formula  system  functional  remark  infrared intensity lost (per cell, as that of one line of the same height) [km/mol]
adsorbate-free Ru(0001)  loss peak (mostly the antisymmetric deformation of CH3 bonded to N) in the infrared difference spectrum (after less before, reacting groups only, field normal to the surface, 20 cm-1 line width) of the step NMe2* + H* → HNMe2 (earlier: HNMe2 dissociates at a bond to H), 1.0 nm² cell  r2SCAN+rVV10  not checked against measurements; the product may have lower forms  4.4